DFT results

Formula  Symmetry  Theory  Result
Sc6CoAs2  P-62m  DFT-r2SCAN  unscreened free-electron (Drude) plasma energy 2.05 eV; minimum unscreened plasma energy over polarizations 1.39 eV; energy of the lowest plasmon mode 15.71 eV; fraction of incident sunlight absorbed by an opaque specimen 52 %; VLT (10 nm film) 32 %; hyperbolic window width 0.00 eV
(C3H6O)(Br2)  C2/c, no. 15  r²SCAN+rVV10  ΔE(VB1–VB2) 0.04 eV
C7H13N3  P-1, no. 2  r²SCAN with spin–orbit coupling  spin-splitting energy ΔE (VB) 0.00 meV; spin-splitting coefficient αVB 0.00 eV Å; spin splitting of the conduction band 0.00 meV; spin-splitting parameter α of the conduction band 0.00 eV Å
La2Au3ZnGe4  P-4m2, no. 115  DFT-r2SCAN  calculated density 9.79 g cm⁻³
K3NaMg2F9  P-3m1, no. 164  DFT-r2SCAN  bare plasma frequency ωpl 0.92 eV; √⟨v_F²⟩ 0.77 ×10⁵ m/s; product of electrical resistivity ρ and carrier mean free path λ 48.3 ×10⁻¹⁶ Ω m²; lowest plasma frequency ωp 0.59 eV; ωp,max 1.05 eV; ρλ product along the best axis 38.2 ×10⁻¹⁶ Ω m²
CaCu2Ga5  Immm, no. 71  DFT-r2SCAN  Re(ε) at 633 nm -11; Im(ε) at 633 nm 40
K3Tl3PbBr8  R-3m, no. 166  r²SCAN+rVV10  hole effective mass in the ab plane 2.9 mₑ; mh* (∥ c) 0.84 mₑ
Y4GeSb2Se  P2/m, no. 10  r²SCAN+rVV10  interband part of Im ε(ω) at a photon energy of 0.5 eV 23; interband part of Im ε(ω) at a photon energy of 0.75 eV 13; interband part of Im ε(ω) at a photon energy of 1 eV 13; interband part of Im ε(ω) at a photon energy of 1.25 eV 13; interband part of Im ε(ω) at a photon energy of 1.5 eV 11; interband part of Im ε(ω) at a photon energy of 2 eV 11
CsNb4Cl11  Pmma, no. 51  r²SCAN with spin–orbit coupling  spin-splitting energy ΔE (VB) 0.00 meV; spin-splitting coefficient αVB 0.00 eV Å; spin splitting of the conduction band 0.00 meV; spin-splitting parameter α of the conduction band 0.00 eV Å
Rb2AuCdO  P21/m, no. 11  r²SCAN+rVV10  number of electrons in occupied 4p states per Rb atom 6.0; barycentre of the filled part of the Rb 4p band referenced to the Fermi energy -12.02 eV; number of electrons in occupied 5d states per Au atom 9.9; barycentre of the filled part of the Au 5d band referenced to the Fermi energy -4.24 eV; number of electrons in occupied 4d states per Cd atom 9.9; barycentre of the filled part of the Cd 4d band referenced to the Fermi energy -8.81 eV
RbK3Au2As2  Pm  r²SCAN+rVV10  electron DOS mass mde 0.42 mₑ; effective DOS Nc (T = 300 K) 6.9e+18 cm^-3; energy separation to the next conduction band 0.54 eV; valence-band hole effective mass 2.7 mₑ; mdh* 3.8 mₑ; effective density of states for holes at room temperature 1.9e+20 cm^-3
perovskite CaZrS3  Pnma, no. 62  DFT-r2SCAN  electron DOS mass mde 0.99 mₑ; effective DOS Nc (T = 300 K) 2.5e+19 cm^-3; energy separation to the next conduction band 0.00 eV; valence-band hole effective mass 0.52 mₑ; mdh* 0.60 mₑ; effective density of states for holes at room temperature 1.2e+19 cm^-3
ScTaRu2  Fm-3m, no. 225  DFT-r2SCAN  L* (CIELAB colour) 76; CIE a* 1; b* -2; colour coordinate C* (CIELAB) 2
LaMgInSn  Pmmm, no. 47  DFT-r2SCAN  L* (CIELAB colour) 85; CIE a* -1; b* 5; colour coordinate C* (CIELAB) 5
Zr3Co6Si2  Im-3m, no. 229  DFT-r2SCAN  magnetic moment 0.43 μ_B/atom
K5O2Cl  I4/mcm, no. 140  DFT-r2SCAN  electron band mass 0.51 mₑ